Simulation summary

compound  space group  system  theory  distance from the Cu atom to its nearest neighbour, O (charge +3) [Å]  distance from the Cu atom to its nearest neighbour, O (charge +2) [Å]  distance from the Cu atom to its nearest neighbour, O (charge +1) [Å]  distance from the Cu atom to its nearest neighbour, O (charge -1) [Å]
HfSiO4  I41/amd  Cu_i  DD-RSH-CAM  1.87  1.85  1.94  2.07